Calculated properties

Calculations on the reaction OH* + HCOOH → O2CH* + H2O on a-SiO2 slab with 4.1 surface OH per nm² (at a gas pressure of 10 Pa, in a 1.45 nm² simulation cell) with transition-state theory on r2SCAN+rVV10 (remark: this method missed its lab check on sticking probabilities; a higher saddle may lie on the way; an unconfirmed saddle; one patch of a glass that a learned potential made; other bonds change too; the slab has a lower form; with estimated vibrations) yield a log10 of the net rate per site in s⁻¹ at 150 °C, for this reaction in the absence of competing ones of -1.8, a log10 of the net rate per site in s⁻¹ at 250 °C, for this reaction in the absence of competing ones of -1.7, a log10 of the net rate per site in s⁻¹ at 350 °C, for this reaction in the absence of competing ones of -1.5 and a log10 of the net rate per site in s⁻¹ at 450 °C, for this reaction in the absence of competing ones of -1.5.